Calculated properties

With r²SCAN+rVV10, we obtain for WCl5 on free-standing monolayer MoS2 with 1/16 of the top-layer S atoms removed (associative (non-dissociative) adsorption at 0.72 nm⁻²) (remark: at best metastable, as a reacted form is lower in r2SCAN+rVV10) a length of the shortest adsorbate-to-surface W-S bond of 3.14 Å and a maximum change in W–Cl bond length upon adsorption of 0.033 Å.